First-principles data

orthorhombic perovskite sodium tantalate (Pnma, orthorhombic) by G0W0@r2SCAN, with spin-orbit coupling where it matters, averaged at 300 K, over all directions => average electron effective mass me* from G0W0 0.53 mₑ
natisite-type TiNa2GeO5 by G0W0@r2SCAN, with spin-orbit coupling where it matters, averaged at 300 K, over all directions => average electron effective mass me* from G0W0 3.19 mₑ